DFT results

crystal  system  method  remark  equilibrium defect charge state across the full band gap of Si0.5Ge0.5 [e]
a Ge dangling bond (backed by two Si and one Ge) with P in place of the Ge near the interface of SiO2 on relaxed Si0.5Ge0.5(001)  0.9 Å into the Si0.5Ge0.5 from interface 1  DFT-HSE06  one site in one model; shallow levels aren't counted  0.00